| compound | system | method | remark | E_seg at the most favorable segregation site, relative to a substitutional site in bulk Rh (negative if bound) [eV] |
|---|---|---|---|---|
| Sn impurity at the Σ9 (221)[1-10] symmetric tilt grain boundary in face-centered cubic Rh | solute concentration at the boundary of 1 atom/0.87 nm² | r²SCAN | this method missed its lab check | -0.25 |